With rev-vdW-DF2, we obtain for Ti(HF)NF on the mixed nitrogen/titanium-terminated TiN (100) surface (remark: some starts fell apart, so it may be short-lived) a Ti–N bond length in the adsorbate of 1.77 Å.